First-principles data

At the DFT (r2SCAN) level, double perovskite TaAlSr<sub>2</sub>O<sub>6</sub> in Fm-3m shows a strong optical absorption onset E<sub>onset</sub> at 10 μm⁻¹ of 4.910 eV, a reflectance at 589 nm of 12.63 %, a real refractive index (589 nm) of 2.103, an Im(ñ) at 589 nm of 0.000, a real refractive index (193 nm) of 1.562 and an Im(ñ) at 193 nm of 0.832.
According to DFT-PBEsol, Hg3GeO4 in P1 has a strong optical absorption onset E<sub>onset</sub> at 10 μm⁻¹ of 2.467 eV, a reflectance at 589 nm of 22.77 %, a real refractive index (589 nm) of 2.826, an Im(ñ) at 589 nm of 0.007, a real refractive index (193 nm) of 1.710 and an Im(ñ) at 193 nm of 1.111.
According to DFT (r2SCAN), tetragonal CuAg<sub>3</sub>S<sub>2</sub> in I4<sub>1</sub>/a ((001) plane strained biaxially by +0.8%) has a strong optical absorption onset E<sub>onset</sub> at 10 μm⁻¹ of 2.099 eV, a reflectance at 589 nm of 34.19 %, a real refractive index (589 nm) of 3.751, a real refractive index (193 nm) of 1.716 and an Im(ñ) at 193 nm of 1.692.
According to r²SCAN+D3(BJ), monoclinic AuCl<sub>3</sub> in P2<sub>1</sub>/c ((001) plane strained biaxially by +0.75%) has a strong optical absorption onset E<sub>onset</sub> at 10 μm⁻¹ of 1.887 eV, a reflectance at 589 nm of 27.76 %, a real refractive index (589 nm) of 2.828, an Im(ñ) at 589 nm of 1.002, a real refractive index (193 nm) of 1.730 and an Im(ñ) at 193 nm of 0.481.
According to DFT (LDA), tetragonal ordered Sn<sub>0.25</sub>Ge<sub>0.5</sub>Si<sub>0.25</sub>Se<sub>2</sub> in P-4 has a strong optical absorption onset E<sub>onset</sub> at 10 μm⁻¹ of 1.820 eV, a reflectance at 589 nm of 38.39 %, a real refractive index (589 nm) of 3.866, an Im(ñ) at 589 nm of 1.193, a real refractive index (193 nm) of 1.679 and an Im(ñ) at 193 nm of 2.205.
At the r²SCAN+D3(BJ) level, trigonal SnAl<sub>2</sub>MgO<sub>6</sub> in P-3m1 (at a pressure of 1.5 GPa) shows a strong optical absorption onset E<sub>onset</sub> at 10 μm⁻¹ of 5.468 eV, a reflectance at 589 nm of 8.798 %, a real refractive index (589 nm) of 1.837, an Im(ñ) at 589 nm of 0.093, a real refractive index (193 nm) of 1.989 and an Im(ñ) at 193 nm of 0.298.
According to DFT (r2SCAN), BaF2 in P63/mmc (at 4 GPa) has a strong optical absorption onset E<sub>onset</sub> at 10 μm⁻¹ of 7.861 eV, a reflectance at 589 nm of 6.085 %, a real refractive index (589 nm) of 1.655, an Im(ñ) at 589 nm of 0.000, a real refractive index (193 nm) of 1.831 and an Im(ñ) at 193 nm of 0.000. Measurements on BaF2 (Fm-3m) at ambient pressure find a refractive index of 1.47 (nominal over transparency range).
According to hybrid DFT (HSE06), AgBC4N4 in P-43m (+0.8% biaxial strain in the (001) plane) has a strong optical absorption onset E<sub>onset</sub> at 10 μm⁻¹ of 6.124 eV, a reflectance at 589 nm of 4.623 %, a real refractive index (589 nm) of 1.548, an Im(ñ) at 589 nm of 0.000, a real refractive index (193 nm) of 1.891 and an Im(ñ) at 193 nm of 0.462.
According to DFT-PBEsol, orthorhombic CuNaSe in Cmme ((001) plane strained biaxially by -1%) has a strong optical absorption onset E<sub>onset</sub> at 10 μm⁻¹ of 2.876 eV, a reflectance at 589 nm of 21.14 %, a real refractive index (589 nm) of 2.702, an Im(ñ) at 589 nm of 0.024, a real refractive index (193 nm) of 1.465 and an Im(ñ) at 193 nm of 1.422.
According to hybrid DFT (HSE06), cubic TaSn<sub>2</sub>InO<sub>6</sub> in Fm-3m has a strong optical absorption onset E<sub>onset</sub> at 10 μm⁻¹ of 3.399 eV, a reflectance at 589 nm of 20.18 %, a real refractive index (589 nm) of 2.631, a real refractive index (193 nm) of 2.330 and an Im(ñ) at 193 nm of 2.470.
At the DFT-PBEsol level, monoclinic ordered GeTe<sub>0.5</sub>S<sub>1.5</sub> in C2 (under uniaxial strain of -1% in the [010] direction) shows a strong optical absorption onset E<sub>onset</sub> at 10 μm⁻¹ of 2.007 eV, a reflectance at 589 nm of 34.40 %, a real refractive index (589 nm) of 3.712, an Im(ñ) at 589 nm of 0.655, a real refractive index (193 nm) of 1.937 and an Im(ñ) at 193 nm of 1.914.
At the PBEsol+D3(BJ) level, rhombohedral CsICl<sub>6</sub> in R-3 shows a strong optical absorption onset E<sub>onset</sub> at 10 μm⁻¹ of 2.450 eV, a reflectance at 589 nm of 25.00 %, a real refractive index (589 nm) of 3.000, an Im(ñ) at 589 nm of 0.001, a real refractive index (193 nm) of 1.344 and an Im(ñ) at 193 nm of 0.000.